| compound | space group | system | method | remark | Ω_rel at q = 0 [Å^3] | minimum dE_f/dε over defect orientations for biaxial tensile strain in the (001) plane, charge state 0 [meV/%] | upper bound over defect orientations of the formation energy change per unit tensile biaxial strain in the (001) plane, defect charge 0 [meV/%] | lowest slope of formation energy vs. tensile strain among defect orientations, uniaxial stress along [110], charge 0 [meV/%] | rate of change of the formation energy with uniaxial-stress tensile strain along [110], q = 0, highest value over orientations [meV/%] |
|---|---|---|---|---|---|---|---|---|---|
| diamond cubic Si | Fd-3m | Au on Si's site next to interstitial vanadium (V, which isn't a vacancy), in its lowest form at each charge | hybrid DFT (HSE06) | the spin is unsure | 9.8 | -91 | -45 | -69 | -14 |